How well do first-principles methods describe defect chalcopyrite ZnGa2S4 (I-4)?

### Lattice constant a
| source | value | notes |
|---|---|---|
| lab | 5.274 Å | defect chalcopyrite, 298 K, structure uncertain |
| lab | 5.27 Å | - |
| PBE+D3 | 5.268 Å | calculated |
| B3LYP | 5.431 Å | calculated |
| r2SCAN+D3 | 5.275 Å | calculated |
| PBE+D3(BJ) | 5.264 Å | calculated |
| GGA-PBE | 5.374 Å | calculated |
| r2SCAN+D3(BJ) | 5.269 Å | calculated |
| vdW-DF-cx | 5.264 Å | calculated |
| HSE | 5.343 Å | calculated |
| optB86b-vdW | 5.293 Å | calculated |
| r²SCAN | 5.307 Å | calculated |
| rVV10 | 5.342 Å | calculated |
| DFT-LDA | 5.189 Å | calculated |
| PBE0 | 5.341 Å | calculated |
| GGA-PBEsol | 5.255 Å | calculated |

### Lattice constant c
| source | value | notes |
|---|---|---|
| lab | 10.44 Å | defect chalcopyrite, 298 K, structure uncertain |
| lab | 10.4 Å | - |
| BLYP | 10.71 Å | calculated |
| r2SCAN0 | 10.36 Å | calculated |
| GGA-PBEsol | 10.32 Å | calculated |
| PBE+D3(BJ) | 10.35 Å | calculated |
| GGA-PBE | 10.51 Å | calculated |
| r2SCAN+D4 | 10.34 Å | calculated |
| vdW-DF2 | 10.73 Å | calculated |
| B3LYP | 10.59 Å | calculated |
| r²SCAN | 10.39 Å | calculated |
| vdW-DF-cx | 10.35 Å | calculated |
| HSE | 10.41 Å | calculated |
| rVV10 | 10.5 Å | calculated |
| DFT-LDA | 10.22 Å | calculated |
| PBE0 | 10.4 Å | calculated |

### Density
| source | value | notes |
|---|---|---|
| lab | 3.8 g/cm³ | thiogallate |
| lab | 3.7 g/cm³ | - |
| GGA-PBE | 3.624 g/cm³ | calculated |
| PBE+D3(BJ) | 3.857 g/cm³ | calculated |
| HSE | 3.71 g/cm³ | calculated |
| HSE06+D3 | 3.92 g/cm³ | calculated |
| GGA-PBEsol | 3.88 g/cm³ | calculated |
| vdW-DF3-opt2 | 3.81 g/cm³ | calculated |
| HSEsol | 3.87 g/cm³ | calculated |
| r2SCANh | 3.78 g/cm³ | calculated |
| r2SCAN+rVV10 | 3.84 g/cm³ | calculated |
| r2SCAN+D4 | 3.84 g/cm³ | calculated |
| r²SCAN | 3.77 g/cm³ | calculated |
| r2SCAN+D3(BJ) | 3.857 g/cm³ | calculated |